Computed values

Th2ZrO6 (P-3m1); GGA-PBEsol (remark: without LO-TO splitting); highest phonon wavenumber at q = 0 (without LO–TO splitting): 593 cm-1